r²SCAN run on amorphous InGaZnO4, Ga atom (bonded to 4 O; 3.88 Å from the defect) at an O vacancy holding one H (charge -1; as H on metal; the missing O was bonded to 3 In and 1 Zn; nearest metals Zn at 1.5 Å, Zn at 1.7 Å, Zn at 1.8 Å, Zn at 2.4 Å and Zn at 3.2 Å) (remark: not checked against measurements; a learned potential made the glass; metals trap two of the electrons, and in HSE06 such forms are almost never as stable as charge +1; includes a lasting rearrangement of the glass; without the cell's charged background, about 0.2 eV higher per unit of positive charge; with the core hole its sign may differ) finished: ΔEB(Ga 1s, initial state) with respect to the pristine-film Ga average = 0.03 eV, initial-state contribution to the Ga 1s binding energy shift, referenced to the same atom with no defect present = 0.05 eV